Computed values

With r²SCAN ΔSCF, we obtain for a missing N atom next to a Si-on-N antisite in beta-silicon nitride (charge +2, on the N site with 3 Si at 1.73 to 1.74 Å and the N site with 3 Si at 1.73 Å, atom: Si with 4 N at 1.68 to 1.94 Å, 2.6 Å from the defect) (remark: such values missed their lab check; the frozen core may make Si's shifts 10 to 20% too large) a core-level Si 2p binding-energy shift (relative to the perfect crystal) of 1.31 eV, an initial-state part of the Si 2p shift (relative to the perfect crystal) of 1.40 eV and a final-state (screening) part of the Si 2p shift (relative to the perfect crystal) of -0.09 eV.
With ωB97M-V//ωB97X-D3(BJ), we obtain for dissociative electron capture by gaseous CFBrI to give CFBr + I⁻ (remark: not checked against measurements) a thermochemical threshold energy at 0 K of -1.76 eV.